DFT results

## bare TiN(100), RuO4 adsorbed on a full inhibitor layer of butanoic acid (bound by nPrCOOH → C4H7O2* + ½ H2; 5.6 per nm²), 1.78 nm² cell, gas at 10 Pa
transition-state theory on rev-vdW-DF2//r²SCAN+rVV10 results
remark: not checked against measurements; each molecule is taken to wait as the bound ion; its electronic state is in doubt; the adsorbed precursor is ionized, so this holds only at about one per cell; with estimated vibrations
log10 of the equilibrium fractional coverage by the intact molecule at 250 °C, ignoring reactions: -2.8

## OH/H-terminated Si(100)-(2×1) (one of each per dimer, all OH on the same side of the dimer row), reaction O-H* + MoCl5 → O-MoCl4* + HCl, 1.18 nm² periodic slab model
rev-vdW-DF2//r²SCAN+rVV10 results
remark: not checked against measurements; other bonds change too
energy of the adsorbed products relative to the separated reactants: -0.97 eV
ΔE_rxn (separated reactants → separated products): -0.68 eV
energy of desorption of the volatile product: 0.29 eV

## bare W(110), reaction [C2H6N]* + Hf(MeCp)2Me2 → Me* + [C2H6N]Hf(MeCp)2Me (Hf(MeCp)2Me2 = dimethylbis(methylcyclopentadienyl)hafnium) at a full inhibitor layer of bis(dimethylamino)dimethylsilane (bound by SiMe2(NMe2)2 → SiC4H12N* + C2H6N*; 1.3 per nm²), 1.48 nm² cell, gas at 10 Pa
transition-state theory on r²SCAN+rVV10 results
remark: not checked against measurements; from a constrained structure, not a true saddle; the separated products may be too high; with estimated vibrations
log10 of the net rate per site in s⁻¹ at 150 °C, ignoring competing reactions: -25.8
log10 of the net rate per site in s⁻¹ at 250 °C, ignoring competing reactions: -21.5
log10 of the net rate per site in s⁻¹ at 350 °C, ignoring competing reactions: -18.5

## bare ruthenium(0001), reaction Cu(hfac)2 → Cu(hfac)* + hfac* (Cu(hfac)2 = bis(hexafluoroacetylacetonato)copper), 1.57 nm² periodic slab model
r²SCAN+rVV10 results
remark: an unconfirmed saddle
Cu-O interatomic distance at the TS geometry (shorter of two bonds broken in the reaction): 2.44 Å
copper–oxygen distance in the transition state for the longer of the two such bonds broken in the reaction: 2.56 Å
lower bound on the imaginary frequency of the transition state: 33 cm⁻¹

## wurtzite-structure (B4) CoO(0001) with 5.7 bridging OH per nm², standing in for the native oxide of cobalt, reaction O-H* + Ru(tmm)(CO)3 → O-Ru(CO)3(tmm·H)* (Ru(tmm)(CO)3 = tricarbonyl(trimethylenemethane)ruthenium) at a full inhibitor layer of (dimethylamino)trimethylsilane (bound by SiMe3(NMe2) + H* → SiC3H9* + C2H7N; 2.8 per nm²), less one molecule per cell,, 1.40 nm² periodic slab model
r²SCAN+rVV10 results
reacting H–C bond distance at the saddle point: 1.38 Å
reacting Ru–O bond distance at the saddle point: 2.16 Å
reacting O–H bond distance at the saddle point: 1.20 Å
reacting Ru–C bond distance at the saddle point: 3.23 Å

## Si₀.₅Ge₀.₅(100) with Si-OH and Ge-H on every dimer, zigzagging between the two sides of the row, reaction Ge-H* + Ru(EtCp)2 → Ge-Ru(EtCp)* + EtCpH (Ru(EtCp)2 = bis(ethylcyclopentadienyl)ruthenium), 1.22 nm² periodic slab model
r²SCAN+rVV10 results
remark: one random arrangement of the alloy
Ru–Ge bond length of the newly formed bond in the product: 2.48 Å

## OH-terminated amorphous InGaZnO₄ (6.9 OH nm⁻²), reaction O-H* + Hf(MeCp)2Me(OMe) → O-Hf(MeCp)2(OMe)* + CH4 (Hf(MeCp)2Me(OMe) = methoxo(methyl)bis(methylcyclopentadienyl)hafnium), 1.16 nm² periodic slab model
ωB97M-V//r²SCAN+rVV10 results
remark: r2SCAN+rVV10 missed its lab check on barriers; one patch of a glass that a learned potential made; the slab has a lower form
activation barrier from the adsorbed state: 0.71 eV
apparent activation energy relative to the separated reactants: -0.99 eV

## amorphous Ta2O5 with 4.7 OH per nm², carrying the product of O-H* + MoO2Br2 → O-MoO2Br* + HBr, H2 adsorbed, 1.27 nm² cell, gas at 10 Pa
transition-state theory on rev-vdW-DF2//r²SCAN+rVV10 results
remark: not checked against measurements; one patch of a glass that a learned potential made; the precursor's own reaction is doubtful; the reference surface relaxed to a lower form; the slab has a lower form
log10 of the equilibrium fractional coverage by the intact molecule at 250 °C, ignoring reactions: -7.1

## OH-terminated amorphous HfO₂ (6.7 OH nm⁻²), tetrakis(dimethylamido)hafnium adsorbed on a full inhibitor layer of phenylphosphonic acid (bound by PhPO3H2 + OH* → PC6H5O3* + H* + H2O; 3.3 per nm²), less one molecule per cell,, 1.19 nm² periodic slab model
rev-vdW-DF2//r²SCAN+rVV10 results
remark: not checked against measurements; one patch of a glass that a learned potential made
molecular E_ads, negative for exothermic adsorption: -0.85 eV

## OH-terminated amorphous Al₂O₃ (7.2 OH nm⁻²), reaction O-H* + MoO2Cl2 → O-MoO2Cl* + HCl at a full inhibitor layer of (dimethylamino)dimethyl(octyl)silane (bound by SiMe2(nOct)(NMe2) + H* → SiC10H23* + C2H7N; 2.7 per nm²), less one molecule per cell,, 1.11 nm² periodic slab model
r²SCAN+rVV10 results
remark: one patch of a glass that a learned potential made; the slab has a lower form
reacting H–Cl bond distance at the saddle point: 1.86 Å
reacting Mo–O bond distance at the saddle point: 2.14 Å
reacting O–H bond distance at the saddle point: 1.02 Å
reacting Mo–Cl bond distance at the saddle point: 3.12 Å

## bare Cu(111), reaction RuO4 → RuO3* + O* at a full inhibitor layer of isopropanol (bound by iPrOH → C3H7O* + ½ H2; 3.4 per nm²), 1.48 nm² cell
r²SCAN+rVV10 results
remark: not checked against measurements; the inhibitors move aside, over an unknown barrier
apparent activation energy relative to the separated reactants: -2.81 eV
activation barrier from the adsorbed state: 0.79 eV
ΔETS = ETS(with inhibitor) − ETS(without inhibitor), best site on each surface: 0.00 eV
energy of the adsorbed products relative to the separated reactants: -3.43 eV

## amorphous MoO3 with 4.1 OH per nm² (a model of molybdenum's native oxide), carrying the product of O-H* + Ru(tmm)(CO)3 → O-Ru(CO)3(tmm·H)*, H2 adsorbed, 1.46 nm² periodic slab model
transition-state theory on optB88-vdW//r²SCAN+rVV10 results
remark: not checked against measurements; one patch of a glass that a learned potential made
Arrhenius activation energy of molecular desorption at 250 °C: 0.12 eV
log10 k_des (k_des in s⁻¹) for desorption of the intact molecule at 150 °C: 11.1
log10 k_des (k_des in s⁻¹) for desorption of the intact molecule at 250 °C: 11.3
log10 k_des (k_des in s⁻¹) for desorption of the intact molecule at 350 °C: 11.5
log10 k_des (k_des in s⁻¹) for desorption of the intact molecule at 450 °C: 11.6